Calculated properties

Fe2(SO4)2(OH)2·7H2O (P1)
functional: the RPA on the spins' coupling (on r²SCAN+U's orbitals)
lead of parallel spins by the RPA: -41 meV per magnetic atom
coupling across one anion by the RPA: -20.6 meV

Fe8O9(OH)6 (Pm)
functional: the RPA on the spins' coupling (on r²SCAN+U's orbitals)
lead of parallel spins by the RPA: -172 meV per magnetic atom

SrCa3Cr4O8 (Pmm2)
functional: the RPA on the spins' coupling (on r²SCAN+U's orbitals)
lead of parallel spins by the RPA: -245 meV per magnetic atom

CsFeO2 (P2_12_12_1)
functional: the RPA on the spins' coupling (on r²SCAN+U's orbitals)
lead of parallel spins by the RPA: -344 meV per magnetic atom
coupling across one anion by the RPA: -85.9 meV

Ni2Fe10O15(SeO3)2 (P321)
functional: the RPA on the spins' coupling (on r²SCAN+U's orbitals)
lead of parallel spins by the RPA: -217 meV per magnetic atom

Cs5Ni2Fe3O10 (I-42d)
functional: the RPA on the spins' coupling (on r²SCAN+U's orbitals)
lead of parallel spins by the RPA: -368 meV per magnetic atom

La2CuGaO6 (R32)
functional: the RPA on the spins' coupling (on r²SCAN+U's orbitals)
lead of parallel spins by the RPA: -307 meV per magnetic atom
coupling across one anion by the RPA: -102.4 meV

CsRb3CaCr3Br6Cl6 (R-3)
functional: the RPA on the spins' coupling (on r²SCAN+U's orbitals)
lead of parallel spins by the RPA: 26 meV per magnetic atom
coupling across one anion by the RPA: 19.3 meV